Simulation summary

compound & symmetry & functional & number of electrons in occupied 3p states per P atom & mean energy of the filled phosphorus 3p states measured from the valence band edge [eV] \\
\hline
cubic PtSbP & P213, No. 198 & r²SCAN & 3.6 & -3.87 \\